Simulation summary

According to r2SCAN+rVV10 on r2SCAN geometries, interstitially incorporated Zn in amorphous SrTiO₃ (charge: +2, configurational average over supercells) (remark: not checked against measurements; a learned potential made the glass) has a migration barrier over 10 Å from the lowest-energy site of 1.81 eV.

At the r2SCAN+rVV10 on r2SCAN geometries level, a single Sr interstitial in amorphous sp² BN (charge: +2, configurational average over supercells) (remark: not checked against measurements; the glass is a bond-switching model; the glass settles at the lowest site, which raises the barrier) shows a migration barrier over 10 Å from the lowest-energy site of 3.00 eV.

At the r2SCAN level, interstitially incorporated Co in amorphous Al₃O₃N (charge: 0, configurational average over supercells) (remark: not checked against measurements; a learned potential made the glass; a lower path may be missing; charge or spin leaves the guest in some cells; an electronic state is unsure) shows a migration barrier over 10 Å from the lowest-energy site of 1.96 eV.

At the r2SCAN level, interstitially incorporated Ir in amorphous Hf₂Si₂O₅N₂ (charge: 0, configurational average over supercells) (remark: not checked against measurements; a learned potential made the glass) shows a migration barrier over 10 Å from the lowest-energy site of 3.12 eV.

According to DD-PBE0 on r2SCAN geometries, an extra La atom in amorphous Na2Si2O5 (charge +3, mean over cells) (remark: not checked against measurements; a learned potential made the glass; a saddle is unconfirmed; a lower path may be missing) has a migration barrier over 10 Å from the lowest-energy site of 3.35 eV.

According to HSE06 on r2SCAN geometries, an excess Fe atom dissolved in fluorosilicate glass (SiOF) at 7% F (charge: +1, configurational average over supercells) (remark: not checked against measurements; the glass is a bond-switching model) has a migration barrier over 10 Å from the lowest-energy site of 0.55 eV.

According to HSE06 on r2SCAN geometries, interstitially incorporated K in amorphous HfSiO₄ (charge: +1, configurational average over supercells) (remark: not checked against measurements; a learned potential made the glass; a lower path may be missing) has a migration barrier over 10 Å from the lowest-energy site of 2.82 eV.

According to HSE06 on r2SCAN geometries, interstitially incorporated Sb in amorphous AlN (charge: +1, configurational average over supercells) (remark: not checked against measurements; a learned potential made the glass; a lower path may be missing) has a migration barrier over 10 Å from the lowest-energy site of 5.59 eV.

According to r2SCAN, interstitially incorporated Ir in amorphous In₂O₃ (charge: -1, configurational average over supercells) (remark: not checked against measurements; a learned potential made the glass; charge or spin leaves the guest in some cells; an electronic state is unsure; a lower path may be missing) has a migration barrier over 10 Å from the lowest-energy site of 3.15 eV.

According to DD-PBE0 on r2SCAN geometries, interstitially incorporated In in amorphous Y₂O₃ (charge: +1, configurational average over supercells) (remark: not checked against measurements; a learned potential made the glass) has a migration barrier over 10 Å from the lowest-energy site of 3.89 eV.

At the DD-PBE0 on r2SCAN geometries level, an extra iridium atom in a bond-switched, ordinary-density glassy SiO₂ model (charge: 0, configurational average over supercells) (remark: not checked against measurements; the glass is a bond-switching model) shows a migration barrier over 10 Å from the lowest-energy site of 2.13 eV.

At the PBEsol on r2SCAN geometries level, an extra Rh atom in amorphous SiBCN with 8% H (charge +1, mean over cells) (remark: not checked against measurements; the glass is a bond-switching model; the guest binds to a flaw of the glass in some cells; charge or spin leaves the guest in some cells; an electronic state is unsure; a saddle is unconfirmed) shows a migration barrier over 10 Å from the lowest-energy site of 3.29 eV.

According to r2SCAN+rVV10 on r2SCAN geometries, an extra Y atom in hydrogenated amorphous silicon carbonitride (SiCN:H) with 21% H (charge +1, mean over cells) (remark: not checked against measurements; the glass is a bond-switching model; the guest binds to a flaw of the glass in some cells; the glass settles at the lowest site, which raises the barrier; a lower path may be missing) has a migration barrier over 10 Å from the lowest-energy site of 3.93 eV.

At the r2SCAN level, an interstitial metal atom, Zr, in a-SiN:H with hydrogen concentration of 20 at.% (charge: 0, configurational average over supercells) (remark: not checked against measurements; the glass is a bond-switching model; a lower path may be missing; a saddle is unconfirmed; the guest binds to a flaw of the glass in some cells) shows a migration barrier over 10 Å from the lowest-energy site of 5.21 eV.

According to DD-PBE0 on r2SCAN geometries, an interstitial Ni atom in amorphous SiOC with 9% C and no H (charge: 0, configurational average over supercells) (remark: not checked against measurements; the glass is a bond-switching model; an electronic state is unsure) has a migration barrier over 10 Å from the lowest-energy site of 2.40 eV.

At the r2SCAN+rVV10 on r2SCAN geometries level, an extra Mo atom in amorphous Al2SiO5 (charge +2, mean over cells) (remark: not checked against measurements; a learned potential made the glass; a lower path may be missing) shows a migration barrier over 10 Å from the lowest-energy site of 2.63 eV.

According to r2SCAN+rVV10 on r2SCAN geometries, interstitially incorporated W in amorphous TiO₂ (charge: +6, configurational average over supercells) (remark: not checked against measurements; a learned potential made the glass; a saddle is unconfirmed; a lower path may be missing) has a migration barrier over 10 Å from the lowest-energy site of 4.80 eV.

According to PBEsol on r2SCAN geometries, an extra Ir atom in densified amorphous SiO₂ (charge: 0, configurational average over supercells) (remark: not checked against measurements; the glass is a bond-switching model) has a migration barrier over 10 Å from the lowest-energy site of 1.86 eV.

According to DD-PBE0 on r2SCAN geometries, interstitially incorporated Mn in amorphous HfO₂ (charge: +2, configurational average over supercells) (remark: not checked against measurements; a learned potential made the glass) has a migration barrier over 10 Å from the lowest-energy site of 3.10 eV.

According to HSE06 on r2SCAN geometries, interstitially incorporated Ni in amorphous As₂Se₃ (charge: +1, configurational average over supercells) (remark: the same calculation in r2SCAN missed its lab check; a learned potential made the glass; an electronic state is unsure; the guest binds to a flaw of the glass in some cells; a lower path may be missing) has a migration barrier over 10 Å from the lowest-energy site of 1.12 eV.

According to r2SCAN, an extra Be atom in fluorosilicate glass (SiOF) with 7% F (charge 0, mean over cells) (remark: not checked against measurements; the glass is a bond-switching model; charge or spin leaves the guest in some cells; a lower path may be missing) has a migration barrier over 10 Å from the lowest-energy site of 3.66 eV.

At the r2SCAN level, interstitially incorporated Co in amorphous La₂Hf₂O₇ (charge: 0, configurational average over supercells) (remark: not checked against measurements; a learned potential made the glass) shows a migration barrier over 10 Å from the lowest-energy site of 1.38 eV.

According to HSE06 on r2SCAN geometries, a-SiOₓ with x = 1.75 and one extra Ni atom (charge: 0, configurational average over supercells) (remark: not checked against measurements; the glass is a bond-switching model) has a migration barrier over 10 Å from the lowest-energy site of 2.40 eV.

At the PBEsol on r2SCAN geometries level, an extra Rh atom in organosilicate glass (SiCOH), CH₂ bridge fraction 25% (charge: 0, configurational average over supercells) (remark: not checked against measurements; the glass is a bond-switching model) shows a migration barrier over 10 Å from the lowest-energy site of 1.26 eV.